HSEsol predicts that vacancy-ordered double perovskite Cs2HfCl6 has an average volume per atom of 31.3 Å3/atom.

r²SCAN gives ZnTa2S4 [Pnnm] a theoretical bandgap energy of 0.25 eV.

r²SCAN gives CuRhS2 [P3m1] an average volume per atom of 16.2 Å3/atom.

r²SCAN predicts that Co3Ge [Fm-3m] has a mass per unit volume of 9.18 g/cm³, a cohesive energy per atom of 4.53 eV atom⁻¹ and a Fermi-level density of states of 0.736 per eV per atom.

r2SCAN+U+rVV10 predicts that Cs2CrCl4 [Cmce] has an average volume per atom of 31.2 Å3/atom.

r2SCAN+rVV10 predicts that Cs2CdI4 [I-42d] has a mass per unit volume of 3.99 g/cm³, an energy relative to competing phases of 100 meV/atom and a cohesive energy per atom of 2.49 eV atom⁻¹.

r²SCAN gives EuSF [P4/nmm] a largest local moment of 6.28 μ_B, a magnetic polarization J of 1.32 T, an absolute value of the spin polarization at E_F of 98 % and an energy of the lowest non-ferromagnetic order relative to the ferromagnetic state of 4 meV per magnetic atom.

r²SCAN predicts that TiBeP [P63/mmc] has an enthalpy of formation of -0.72 eV atom⁻¹.

HSE06 gives LiBaLaWO6 [C2/c] an average volume per atom of 13.0 Å3/atom.

PBE+U gives FeRuF6 [P-1] an enthalpy of formation of -2.29 eV atom⁻¹.

r²SCAN predicts that CaMn7O12 [Im-3] has a largest local moment of 3.37 μ_B, a magnetic polarization J of 1.58 T, an absolute value of the spin polarization at E_F of 100 % and an energy of the lowest non-ferromagnetic order relative to the ferromagnetic state of 11 meV per magnetic atom.

HSE06 predicts that CsCdBrCl2 [P4/mmm] has a theoretical bandgap energy of 2.61 eV.